Simulation summary

- V3Pd2 (I4/mmm): PET-MAD-S 1.6 (machine-learned potential) shear modulus (Hill average) 54.10 GPa, Young's modulus (Hill average) 146.5 GPa, elastic constant C11 228.5 GPa, elastic constant C12 138.5 GPa, elastic constant C13 140.3 GPa, elastic constant C33 208.4 GPa
- TiVRu2Si4 (P4/mmm): r2SCAN shear modulus (Hill average) 54.08 GPa, Young's modulus (Hill average) 149.2 GPa, elastic constant C11 301.4 GPa, elastic constant C12 171.8 GPa, elastic constant C13 148.3 GPa, elastic constant C33 313.8 GPa